sulphuryl chloride (Fdd2), under 2 GPa
functional: PET-OMat-S+D3(BJ) (machine-learned potential)
lowest Γ-point phonon frequency excluding acoustic modes (imaginary reported as negative): 56.64 cm^-1

Ca2ScTaO6 (R-3)
functional: DFT (PBEsol)
lowest Γ-point phonon frequency excluding acoustic modes (imaginary reported as negative): -82.68 cm^-1
mean clamped-ion dielectric constant: 4.703
directionally averaged long-wavelength refractive index: 2.169
optical birefringence (extraordinary minus ordinary): -0.016

Hg3SSeTe (Imm2)
functional: DFT (r2SCAN)
lowest Γ-point phonon frequency excluding acoustic modes (imaginary reported as negative): 11.85 cm^-1

elemental bismuth-I
functional: HSE12
lowest Γ-point phonon frequency excluding acoustic modes (imaginary reported as negative): 97.49 cm^-1

VIr5 (P4/mmm)
functional: hybrid DFT (HSE06)
lowest Γ-point phonon frequency excluding acoustic modes (imaginary reported as negative): 70.43 cm^-1

scandium disilicide (P6/mmm), in the unit cell of YSi2
functional: DFT (PBEsol)
lowest Γ-point phonon frequency excluding acoustic modes (imaginary reported as negative): 65.60 cm^-1

Zr2PdSi2 (Immm)
functional: DFT (r2SCAN)
lowest Γ-point phonon frequency excluding acoustic modes (imaginary reported as negative): 137.2 cm^-1

Zr4V3CrGe4 (C2/m), under 10 GPa
functional: DFT (PBEsol)
lowest Γ-point phonon frequency excluding acoustic modes (imaginary reported as negative): -33.14 cm^-1